Computed values

- O vacancy near the Al2O3/Ga-terminated GaAs(001) interface, 4.7 Å into the amorphous Al2O3 from interface 2, the lower cation-terminated (001) face of GaAs against Al2O3, at a site bonded to 4 Al: DFT-r2SCAN (remark: one site in one model; shallow levels aren't counted; includes a wider rearrangement of the stack; a lower structure may be missing) equilibrium defect charge state across the full band gap of GaAs 2 e